Ta2NbW (Fm-3m) was studied in r²SCAN, where its elastic constant C11 equals 325 GPa, its elastic constant C12 equals 171 GPa and its elastic constant C44 equals 55.4 GPa.